Calculated properties

DD-PBE0 on HSE06 geometries run on baddeleyite-type HfO2, Ca–Cu defect pair (Ca_Hf–Cu_i), charge 0, spin 1/2, about C1 symmetry, nucleus: Cu with 4 O at 1.90 to 1.94 Å, 1 Ca at 2.52 Å and 1 Hf at 2.58 Å, part of the defect and with the most spin (remark: transition-metal guests' couplings missed their lab check; much of the isotropic part may be the PAW potential's error; the orbital term is left out, and may be large) finished: A_iso(⁶³Cu) = -356 MHz